Calculated properties

Compound; Space group; System; Method; Remark; Result
Al₃Sc; Pm3̄m; random distribution of Zn on the Al sublattice, c = 2.9/100 per lattice site, or 4% relative to Al sites only; r2SCAN on PBEsol geometries; -; "rough share of the projected density of states at the Fermi level (on Sc) 72 %; rough share of the projected density of states at the Fermi level (on Al) 26 %; rough share of the projected density of states at the Fermi level (on Zn) 2 %"
NiSi; Pnma; random distribution of Rh on the Ni sublattice, c = 12.0/100 per lattice site, or 24% relative to Ni sites only; r2SCAN on PBEsol geometries; a cell changed shape, which a film might not allow; "rough share of the projected density of states at the Fermi level (on Ni) 63 %; rough share of the projected density of states at the Fermi level (on Si) 18 %; rough share of the projected density of states at the Fermi level (on Rh) 19 %"
NiAl; Pm-3m; randomly placed W atoms on Al sites, 6.1 per 100 lattice sites, or 12% of the Al sites; r2SCAN on PBEsol geometries; -; "rough share of the projected density of states at the Fermi level (on Ni) 78 %; rough share of the projected density of states at the Fermi level (on Al) 5 %; rough share of the projected density of states at the Fermi level (on W) 17 %"
Rh; Fm-3m; randomly placed Re atoms on Rh sites, 12.0 per 100 lattice sites; r2SCAN on PBEsol geometries; -; "rough share of the projected density of states at the Fermi level (on Rh) 92 %; rough share of the projected density of states at the Fermi level (on Re) 8 %"
CoSi₂; Fm3̄m; carbon atoms inserted at random interstitial positions, 2.9 per 100 lattice sites, begun near sites of Co, with those atoms pushed between the sites instead; r2SCAN on PBEsol geometries; -; "rough share of the projected density of states at the Fermi level (on Co) 77 %; rough share of the projected density of states at the Fermi level (on Si) 21 %; rough share of the projected density of states at the Fermi level (on C) 2 %"
HfN; Fm3̄m; random distribution of Cu on the Hf sublattice, c = 12.0/100 per lattice site, or 24% relative to Hf sites only; r2SCAN on PBEsol geometries; "the lattice partly rebuilt itself on relaxing; not fully relaxed"; "rough share of the projected density of states at the Fermi level (on Hf) 72 %; rough share of the projected density of states at the Fermi level (on N) 18 %; rough share of the projected density of states at the Fermi level (on Cu) 10 %"
Ir; Fm-3m; randomly placed As atoms on Ir sites, 12.0 per 100 lattice sites; r2SCAN on PBEsol geometries; -; "rough share of the projected density of states at the Fermi level (on Ir) 97 %; rough share of the projected density of states at the Fermi level (on As) 3 %"
Al₃Y; P6₃/mmc; random distribution of Al on the Y sublattice, c = 6.2/100 per lattice site, or 25% relative to Y sites only; r2SCAN on PBEsol geometries; -; "rough share of the projected density of states at the Fermi level (on Y) 53 %; rough share of the projected density of states at the Fermi level (on Al) 47 %"
Ru; P6₃/mmc; random distribution of Ta on the Ru sublattice, 6.2 for every 100 atomic sites of the perfect crystal; r2SCAN on PBEsol geometries; -; "rough share of the projected density of states at the Fermi level (on Ru) 95 %; rough share of the projected density of states at the Fermi level (on Ta) 5 %"
Al; Fm-3m; randomly placed Ir atoms on Al sites, 12.0 per 100 lattice sites; r2SCAN on PBEsol geometries; -; "rough share of the projected density of states at the Fermi level (on Al) 53 %; rough share of the projected density of states at the Fermi level (on Ir) 47 %"
ZrN; Fm3̄m; random distribution of Ti on the Zr sublattice, c = 2.9/100 per lattice site, or 6% relative to Zr sites only; r2SCAN on PBEsol geometries; -; "rough share of the projected density of states at the Fermi level (on Zr) 72 %; rough share of the projected density of states at the Fermi level (on N) 16 %; rough share of the projected density of states at the Fermi level (on Ti) 11 %"